ωB97M-V/SMD//B3LYP-D4 predicts that the attack of F⁻(aq) that cleaves the Ti–O linkage in Ti(OSiH3)2(OH)–OSiH3 (a molecular model of titanium silicate) (3 further explicit waters, etchant at 1 mol/L, a path on which the metal first binds the new group) (remark: this method missed its lab check; the metal has fewer neighbors than in many solids, so may react far more easily than its film; the metal may hold too few waters; ωB97M-V's barriers on metals are below measured ones; forms with a further bridge, which can be much lower, were left out) has a gas-phase electronic part of the Gibbs energy barrier at 25 °C of 64.4 kJ/mol, a continuum solvation part of the Gibbs energy barrier at 25 °C of -23.3 kJ/mol, a zero-point part of the Gibbs energy barrier at 25 °C of -3.5 kJ/mol, a thermal enthalpy part of the Gibbs energy barrier at 25 °C of -4.3 kJ/mol and an entropic (-TΔS) part of the Gibbs energy barrier at 25 °C of 8.0 kJ/mol.

ωB97M-V/SMD//B3LYP-D4 predicts that Si–Si bond breaking by NH3 attack on Si(SiH3)2(OH)-SiH3 in water (cluster model for Si) (3 further explicit waters, etchant at 1 mol/L, associative path) (remark: this method missed its lab check; rough, as its top isn't a saddle) has a gas-phase electronic part of the Gibbs energy barrier at 25 °C of 100.5 kJ/mol, a continuum solvation part of the Gibbs energy barrier at 25 °C of -50.8 kJ/mol, a zero-point part of the Gibbs energy barrier at 25 °C of 9.4 kJ/mol, a thermal enthalpy part of the Gibbs energy barrier at 25 °C of -4.0 kJ/mol and an entropic (-TΔS) part of the Gibbs energy barrier at 25 °C of 62.1 kJ/mol.